Computed values

According to r2SCAN+U, Rb2PuTa3O12 in R-3m has a mean Bader charge on rubidium atoms of 0.92 e, a mean Bader charge on plutonium atoms of 2.83 e, a mean Bader charge on tantalum atoms of 3.06 e and a mean Bader charge on oxygen atoms of -1.16 e.